r²SCAN gives a sheet of MnAs2F12 (P-1) (1 layer) a largest spin moment on one atom of 4.447 μB.
GGA-PBEsol predicts that a film with its surfaces parallel to the (010) planes of Cr₂O₃ (thickness: approx. 8 Å) (remark: not the ground state) has a largest spin moment on one atom of 2.375 μB.
GGA-PBEsol predicts that the (001) surface of Fe₂Pd₅ (C2/c, #15) (thickness t = 10.5 Å) (remark: doubtful: the result may have an error that comes from the set-up or the analysis) has a largest spin moment on one atom of 3.279 μB.
r²SCAN+rVV10 predicts that BaCoF6 (R-3m) has a largest spin moment on one atom of 3.475 μB.
r²SCAN predicts that a neutral Bi vacancy in Cs2LiBi (Cmcm) (32-atom cell) has a largest spin moment on one atom of 0.062 μB.
HISS gives a sheet of CrPd2O6 (C2/m) (1 layer) a largest spin moment on one atom of 1.833 μB.
GGA-PBEsol predicts that the (001) surface of ε-FeSi (P2₁3, #198) (thickness t = 4.4 Å) has a largest spin moment on one atom of 1.875 μB.
r²SCAN predicts that a Co dopant on a Cu site in La₅CuBi₃ (P6₃/mcm, #193) (1 out of 4) has a largest spin moment on one atom of 0.639 μB.
B3PW91 predicts that Ba substituting for Rb (10-fold site) in Rb4SSe (R-3m) (1 in 16) has a largest spin moment on one atom of 0.010 μB.
r²SCANh gives a Nb dopant on a Si site in beta-Si₃N₄ (P6₃/m, #176) (8.33% Nb doping) (remark: doubtful: differences from other cells or methods may come from unequal k-meshes, smearings or other settings) a largest spin moment on one atom of 0.469 μB.
r²SCAN predicts that a N dopant on an O site in FrYO₂ (P6₃/mmc, #194) (1 out of 16) (remark: doubtful) has a largest spin moment on one atom of 0.776 μB.
OFR2 gives a neutral W vacancy defect in WMn₂Si (P4/mmm, #123) (32-atom supercell) a largest spin moment on one atom of 0.945 μB.
r²SCAN predicts that V₂SiO₅ (I4₁/amd, #141) has a largest spin moment on one atom of 1.675 μB.
r²SCAN gives Mo substituting for Y in fergusonite YNbO4 (C2/c) (1 in 4) (remark: doubtful: differences from other cells or methods may come from unequal k-meshes, smearings or other settings) a largest spin moment on one atom of 1.899 μB.
GGA-PBEsol predicts that the (110) surface of Zr3Fe (P4/mmm) (4.5 Å film) (remark: doubtful) has a largest spin moment on one atom of 0.217 μB.
r²SCAN predicts that a neutral Ga vacancy defect in a sheet of GaBNP (32-atom supercell) has a largest spin moment on one atom of 0.453 μB.
HLE16 gives SrCuNiF6 (C2) a largest spin moment on one atom of 1.651 μB.
GGA-PBEsol predicts that Cu₃O₂F₂ (P2₁/c, #14) (remark: doubtful: the run may have ended in a false, metastable or unconverged electronic or spin state) has a largest spin moment on one atom of 0.457 μB.
GGA-PBEsol gives the (010) surface of HfMnO4 (P2/c) (15.4 Å film) (remark: not the ground state) a largest spin moment on one atom of 2.438 μB.
HSE predicts that a Re dopant on a Sr site in infinite-layer SrCuO₂ (P4/mmm, #123) (1 out of 8) (remark: doubtful: differences from other cells or methods may come from unequal k-meshes, smearings or other settings) has a largest spin moment on one atom of 1.411 μB.
HSE predicts that the (010) surface of NaNiO₂ (P2₁/c, #14) (thickness t = 6.0 Å) has a largest spin moment on one atom of 1.604 μB.
EV93 gives BaCo₂P₂O₈ (P-3, #147) a largest spin moment on one atom of 2.618 μB.
HSEsol gives the (11-20) surface of KCrS₂ (P-3m1, #164) (thickness t = 7.2 Å) a largest spin moment on one atom of 3.140 μB.
GGA-PBEsol gives RbK2Mn2F7 (I4/mmm) (remark: not the ground state) a largest spin moment on one atom of 4.308 μB.